Formula, Symmetry, Case, Functional, Remark, Electron effective mass [m_e], experiment
In2GaAl3N6, Cm, -, PBE+D3, -, 0.21, -
ordered Ge₀.₂₅Si₀.₇₅O₂, "Pmmm, #47", external pressure of 15 GPa, DFT (PBEsol), -, 0.48, -
GaIn₂ScO₆, "R3, #146", +1.5% biaxial strain parallel to (0001), DFT (PBE), -, 0.26, -
SnTiPb₂O₆, "Pmm2, #25", -, DFT (PBEsol), -, 0.60, -
Ba2ZrSnO6, Fm-3m, +1.2% shear strain between [001] and [110], rev-vdW-DF2, doubtful, 0.46, -
Na₂HCl, "R3̄m, #166", -, r2SCAN+D3(BJ), -, 0.54, -
ordered Al₀.₅InGa₀.₅O₃, "P6̄m2, #187", -, DFT (PBE), -, 0.22, -
ordered Si₀.₅Ge₀.₅O₂, "P2₁, #4", "(001) biaxial strain, ε∥ = +3%, ε⊥ = 0", DFT (PBE), -, 0.56, -
BiSbSe₃, -, "sheet, +1.5% equibiaxial in-plane strain", DFT (LDA), -, 0.10, -
HfO2, P42/nmc, -, DFT (PBE), -, 0.92, -
ZnBe₃O₄, "Amm2, #38", "[001], [010] shear strain component = +3.6%", DFT (PBEsol), -, 0.47, -
beta-Si3N4, P63/m, -, PBE+D3, -, 0.50, "Si3N4 (amorphous): electron mass 0.5 m_e (film, approximate value)"